Task: estimate the HSE06 with independent particles, at long wavelengths result for ZnAl2GeN4 (I-42m) (wavelength: 589).
Answer: long-wave refractive index by independent particles on HSE06's bands 2.09 and long-wave birefringence by independent particles on HSE06's bands 0.009

Q: What does HSE06 with independent particles, at long wavelengths give for Zr(HPO₃)₂ (P3̄m1) (wavelength: 589)?
A: The long-wave refractive index by independent particles on HSE06's bands is 1.67 and the long-wave birefringence by independent particles on HSE06's bands is 0.062.